Computed values

Calculations on CaF₄Zn (I4₁/amd) with r²SCAN yield a conduction-band effective mass parallel to the ab plane of 0.66 m₀ and a me*[001] of 0.62 m₀.